DFT results

At the TASK level, ScAlO₃ (space group Pm-3m) shows a calculated minimum direct energy gap of 3.050 eV.
At the DD-RSH-CAM level, CaWO₄ (space group P2/c) shows a calculated minimum direct energy gap of 6.362 eV.
At the HISS+SOC level, Na₂HgSiS₂Se₂ (space group Fmm2) shows a calculated minimum direct energy gap of 2.710 eV.
At the MS2 level, CS2 (space group C2/c) shows a calculated minimum direct energy gap of 3.087 eV.